DFT results

| crystal | symmetry | theory | result |
|---|---|---|---|
| AuTiZr | No. 107 | PBEsol | C13 121.1 GPa; C33 180.8 GPa; C44 72.73 GPa; polycrystalline Poisson's ratio ν (Hill average) 0.334; longitudinal sound velocity v_l (polycrystalline) 4.546 km/s; polycrystalline shear wave velocity 2.268 km/s |
| NbPt2Zn | No. 123 | PBEsol | C13 169.7 GPa; C33 361.0 GPa; C44 35.40 GPa; polycrystalline Poisson's ratio ν (Hill average) 0.383; longitudinal sound velocity v_l (polycrystalline) 4.501 km/s; polycrystalline shear wave velocity 1.960 km/s |
| AgGeO4Sc | No. 82 | PBEsol | C13 58.46 GPa; C33 74.64 GPa; C44 14.64 GPa; polycrystalline Poisson's ratio ν (Hill average) 0.405; longitudinal sound velocity v_l (polycrystalline) 4.332 km/s; polycrystalline shear wave velocity 1.729 km/s |
| Co2RuV | No. 123 | HISS | C13 205.2 GPa; C33 501.0 GPa; C44 218.5 GPa; polycrystalline Poisson's ratio ν (Hill average) 0.269; longitudinal sound velocity v_l (polycrystalline) 7.306 km/s; polycrystalline shear wave velocity 4.106 km/s |
| AgCu2Mo | No. 123 | PBEsol | C13 140.4 GPa; C33 222.4 GPa; C44 86.20 GPa; orientationally averaged unscreened plasma frequency 6.111 eV; intraband plasma energy for polarisation parallel to the basal plane 6.905 eV; Drude plasma energy ħω_p along the c axis 4.081 eV |
| AlMgRh2 | No. 123 | HISS | C13 99.10 GPa; C33 278.6 GPa; C44 103.0 GPa; polycrystalline Poisson's ratio ν (Hill average) 0.249; longitudinal sound velocity v_l (polycrystalline) 6.264 km/s; polycrystalline shear wave velocity 3.623 km/s |
| Al5As3Ga2P4 | No. 160 | PBEsol | C13 41.14 GPa; C33 156.3 GPa; C44 38.84 GPa; polycrystalline Poisson's ratio ν (Hill average) 0.265; Vickers hardness (empirical model) 6.690 GPa; longitudinal sound velocity v_l (polycrystalline) 6.332 km/s |
| AuClRb2 | No. 123 | BEEF-vdW | C13 5.65 GPa; C33 31.09 GPa; C44 5.53 GPa; polycrystalline Poisson's ratio ν (Hill average) 0.262; longitudinal sound velocity v_l (polycrystalline) 2.259 km/s; polycrystalline shear wave velocity 1.282 km/s |
| AcAgOS | No. 129 | PBEsol | C13 56.89 GPa; C33 93.31 GPa; C44 37.25 GPa; polycrystalline Poisson's ratio ν (Hill average) 0.290; longitudinal sound velocity v_l (polycrystalline) 3.978 km/s; polycrystalline shear wave velocity 2.162 km/s |
| anti-K2NiF4-type OSb2Sr4 | - | PBEsol | C13 24.07 GPa; C33 79.50 GPa; C44 25.12 GPa; polycrystalline Poisson's ratio ν (Hill average) 0.230; longitudinal sound velocity v_l (polycrystalline) 4.175 km/s; polycrystalline shear wave velocity 2.474 km/s |
| CdIn2O6Si | No. 148 | PBEsol | C13 72.86 GPa; C33 248.1 GPa; C44 53.97 GPa; polycrystalline Poisson's ratio ν (Hill average) 0.305; longitudinal sound velocity v_l (polycrystalline) 6.084 km/s; polycrystalline shear wave velocity 3.223 km/s |
| CoCs2FS2 | No. 164 | SOGGA11 | C13 7.14 GPa; C33 57.81 GPa; C44 9.50 GPa; polycrystalline Poisson's ratio ν (Hill average) 0.237; longitudinal sound velocity v_l (polycrystalline) 3.250 km/s; polycrystalline shear wave velocity 1.908 km/s |
| Co4FeSc5 | No. 123 | PBEsol | C13 77.72 GPa; C33 232.2 GPa; C44 53.24 GPa; highest spin magnetic moment among all atomic sites 0.280 μ_B; polycrystalline Poisson's ratio ν (Hill average) 0.297; longitudinal sound velocity v_l (polycrystalline) 5.982 km/s |
| LaBiO2I2 | P4mm | PBEsol | C13 10.92 GPa; C33 16.83 GPa; C44 9.20 GPa; polycrystalline Poisson's ratio ν (Hill average) 0.223; longitudinal sound velocity v_l (polycrystalline) 2.656 km/s; polycrystalline shear wave velocity 1.586 km/s |
| Ag2ScSn | No. 123 | SOGGA | C13 75.62 GPa; C33 129.8 GPa; C44 44.57 GPa; polycrystalline Poisson's ratio ν (Hill average) 0.324; longitudinal sound velocity v_l (polycrystalline) 4.232 km/s; polycrystalline shear wave velocity 2.159 km/s |
| TiSn3C4 | P3m1 | PBEsol | C13 72.28 GPa; C33 271.3 GPa; C44 53.05 GPa; polycrystalline Poisson's ratio ν (Hill average) 0.286; longitudinal sound velocity v_l (polycrystalline) 6.216 km/s; polycrystalline shear wave velocity 3.404 km/s |
| Au4HfMn | No. 123 | HSE12s | C13 101.5 GPa; C33 234.4 GPa; C44 61.55 GPa; highest spin magnetic moment among all atomic sites 4.623 μ_B; polycrystalline Poisson's ratio ν (Hill average) 0.358 |
| LiCu2AsS4 | I-42m | HSE06 | C13 48.44 GPa; C33 80.84 GPa; C44 38.44 GPa; polycrystalline Poisson's ratio ν (Hill average) 0.301; longitudinal sound velocity v_l (polycrystalline) 5.014 km/s; polycrystalline shear wave velocity 2.676 km/s |
| Se3TlY | No. 160 | rev-vdW-DF2 | C13 19.68 GPa; C33 47.94 GPa; C44 11.77 GPa; polycrystalline Poisson's ratio ν (Hill average) 0.307 |
| HfS2Te2V | No. 164 | rVV10 | C13 22.35 GPa; C33 60.70 GPa; C44 18.21 GPa; highest spin magnetic moment among all atomic sites 1.399 μ_B; polycrystalline Poisson's ratio ν (Hill average) 0.350 |
| AgCuIn2S4 | No. 121 | r2SCAN | C13 57.86 GPa; C33 80.65 GPa; C44 29.15 GPa; polycrystalline Poisson's ratio ν (Hill average) 0.359; longitudinal sound velocity v_l (polycrystalline) 4.444 km/s; polycrystalline shear wave velocity 2.084 km/s |
| ordered Cs0.5Rb0.5H | No. 160 | HSE06 | C13 3.41 GPa; C33 28.26 GPa; C44 5.59 GPa; polycrystalline Poisson's ratio ν (Hill average) 0.233; longitudinal sound velocity v_l (polycrystalline) 2.542 km/s; polycrystalline shear wave velocity 1.499 km/s |
| S2Sr3Te | No. 164 | PBEsol+D3(BJ) | C13 36.76 GPa; C33 79.10 GPa; C44 44.64 GPa; polycrystalline Poisson's ratio ν (Hill average) 0.241; longitudinal sound velocity v_l (polycrystalline) 4.593 km/s; polycrystalline shear wave velocity 2.684 km/s |
| Sc2PC | R-3m | PBEsol | C13 89.40 GPa; C33 186.2 GPa; C44 86.85 GPa; orientationally averaged unscreened plasma frequency 4.875 eV; intraband plasma energy for polarisation parallel to the basal plane 5.863 eV; orientation-averaged ρλ product 14.76 10⁻¹⁶ Ω m² |